According to harmonic transition-state theory on optB88-vdW//rev-vdW-DF2, the reaction Ir(CH2CHCHCH)(Cp)* → Ir(Cp)* + CH2CHCHCH* on Ir(100) (remark: the same calculation in rev-vdW-DF2 missed its lab check on barriers) has a log10 of the forward rate constant in s⁻¹ (200 °C) of 9.3, a log10 of the forward rate constant in s⁻¹ (300 °C) of 9.9, a log10 of the forward rate constant in s⁻¹ (400 °C) of 10.4 and a log10 of the backward rate constant in s⁻¹ (300 °C, per site at unit coverages) of 2.6.

According to harmonic transition-state theory on r²SCAN+rVV10//rev-vdW-DF2, the reaction Rh(acac)(CO)2* → Rh(CO)2* + acac* on Rh(111) precovered with 3.8 CO per nm² (1.57 nm² cell, acac: acetylacetonate) (remark: the same calculation in rev-vdW-DF2 missed its lab check on clean surfaces' barriers; the slab's lower magnetic state isn't used; may be too fast, as any rise to the separated fragments isn't counted) has a log10 of the forward rate constant in s⁻¹ (200 °C) of 2.7, a log10 of the forward rate constant in s⁻¹ (300 °C) of 4.4, a log10 of the forward rate constant in s⁻¹ (400 °C) of 5.7 and a log10 of the reaction probability per collision from the gas (300 °C, if the layer doesn't block it) of 0.0.

At the harmonic transition-state theory on r²SCAN+rVV10//rev-vdW-DF2 level, CH2NH2* → CH2NH* + H* on Pt(111) (remark: the same calculation in rev-vdW-DF2 missed its lab check on barriers) shows a log10 of the forward rate constant in s⁻¹ (200 °C) of 0.9, a log10 of the forward rate constant in s⁻¹ (300 °C) of 3.0, a log10 of the forward rate constant in s⁻¹ (400 °C) of 4.5 and a log10 of the backward rate constant in s⁻¹ (300 °C, per site at unit coverages) of 4.0.

According to harmonic transition-state theory on optB88-vdW//rev-vdW-DF2, the reaction SiH3N(CH3)2* → N(CH3)2* + SiH3* on Si-terminated MnP-type RhSi(011) (axes b < a < c) precovered with 3.8 CH2CHCH2 per nm² (1.58 nm² cell) (remark: the same calculation in rev-vdW-DF2 missed its lab check on clean surfaces' barriers; the layer rearranges into a higher form than its reference, and a lower one may exist; an adsorbed state may be short-lived; it may split as it lands; the layer has a lower arrangement that the search missed; only an estimate, as no saddle converged; may be too fast, as any rise to the separated fragments isn't counted) has a log10 of the forward rate constant in s⁻¹ (200 °C) of 10.7, a log10 of the forward rate constant in s⁻¹ (300 °C) of 11.1 and a log10 of the forward rate constant in s⁻¹ (400 °C) of 11.4.

According to harmonic transition-state theory on rev-vdW-DF2, the reaction Co(EtCp)2* → Co(cyclo[C(CHCH3)CHCHCHCH])(EtCp)* + H* on Si-terminated CoSi2(111) precovered with 5.4 Cl per nm² (1.49 nm² cell) (remark: this method missed its lab check on clean surfaces' barriers; includes a transfer of charge that depends on the cell, and is probably overstated; may be too fast, as any rise to the separated fragments isn't counted) has a log10 of the forward rate constant in s⁻¹ (200 °C) of 1.2, a log10 of the forward rate constant in s⁻¹ (300 °C) of 3.3 and a log10 of the forward rate constant in s⁻¹ (400 °C) of 4.7.

According to harmonic transition-state theory on RPBE//rev-vdW-DF2, the reaction Hf(CH3O)(MeCp)(CH3)* → Hf(CH3O)(MeCp)* + CH3* on Hf/N-terminated HfN(100) (remark: the saddle has no imaginary mode on a rigid slab) has a log10 of the forward rate constant in s⁻¹ (200 °C) of 6.6, a log10 of the forward rate constant in s⁻¹ (300 °C) of 7.7, a log10 of the forward rate constant in s⁻¹ (400 °C) of 8.4 and a log10 of the backward rate constant in s⁻¹ (300 °C, per site at unit coverages) of 6.1.

According to harmonic transition-state theory on rev-vdW-DF2, the reaction MoHCp(CO)3* → MoH(CO)3* + (Cp)* on Mo(110) precovered with 9.1 CO per nm² (supercell area of 1.75 nm²) (remark: this method missed its lab check on clean surfaces' barriers; only an estimate, as no saddle converged; may be too fast, as any rise to the separated fragments isn't counted) has a log10 of the forward rate constant in s⁻¹ (200 °C) of -38.4, a log10 of the forward rate constant in s⁻¹ (300 °C) of -28.8, a log10 of the forward rate constant in s⁻¹ (400 °C) of -22.1 and a log10 of the reaction probability per collision from the gas (300 °C, if the layer doesn't block it) of -13.8.

According to harmonic transition-state theory on rev-vdW-DF2, HCOOH* + Cl* → HCOO* + HCl* on Ru(0001) predosed to 5.9 Cl per nm² (supercell area of 1.02 nm²) (remark: this method missed its lab check on clean surfaces' barriers; the saddle is mainly another motion than the bond's breaking) has a log10 of the forward rate constant in s⁻¹ (200 °C, per site at unit coverages) of 3.4, a log10 of the forward rate constant in s⁻¹ (300 °C, per site at unit coverages) of 4.9, a log10 of the forward rate constant in s⁻¹ (400 °C, per site at unit coverages) of 6.0 and a log10 of the backward rate constant in s⁻¹ (300 °C, per site at unit coverages) of 7.2.